Rb2MgZnF6 [P4/mmm, no. 123], substitutional aluminum impurity at the zinc site (Al(Zn)), 1/4 substitution
functional: DFT (PBEsol)
theoretical largest gap near E_F: 5.074 eV
theoretical energy gap between occupied and unoccupied states: 0.000 eV